DFT results

[DD-PBE0 on HSE06 geometries] monoclinic hafnium dioxide [#14], complex of Ta at the Hf position and Lu at the Hf position, charge -1, spin 1/2, about C1 symmetry, nucleus: O with 3 Hf at 2.11 to 2.27 Å and 1 Ta at 2.20 Å, 2.2 Å from the atom with the most spin (remark: the sign means little, as η is near 1): oxygen-17 quadrupole coupling constant (QCC) = 1.10 MHz
[r2SCAN+rVV10] InMe3 adsorbed on α-quartz SiO2(10-10) with 7.6 vicinal silanols per nm², coverage 0.76 per nm², intact: surface deformation energy = 0.27 eV, adsorbate preparation energy = 0.06 eV, interaction energy between the distorted adsorbate and distorted surface = -1.13 eV, nonlocal correlation contribution to the adsorption energy (dispersion) = -0.31 eV
[r2SCAN-D4/SMD//B3LYP-D4 with no outer waters] aqueous conversion of [ReO3(H2PO4)(H2O)2] (distorted octahedral, singlet, ligand bound by 1 phosphoryl O, protonated at phosphoryl O ×2) to [ReO3(H2PO4)(H2O)] (trigonal bipyramidal, singlet, ligand bound by 1 phosphoryl O, protonated at phosphoryl O ×2), balanced by liquid water; ligand, in any protonation state: phosphate (remark: not checked against measurements): standard Gibbs energy change at 25 °C = 15.3 kJ mol⁻¹
[LAK] La_Si in the a-HfO2/a-SiO2 stack between TiN(001) contacts with 1.7 excess O per nm², 3.5 Å from the electrode's outer plane at interface 2 (with the amorphous SiO2), in the amorphous SiO2, at a site bonded to 4 O, 8.6×10¹³ per cm² (remark: one site in one model; the defect moves or rebonds away from this site; includes another atom's leaving its site): change in the electrode's Bader electron count caused by the defect = -0.38, Bader effective charge of the La atom (negative = electrons gained) = 2.24 e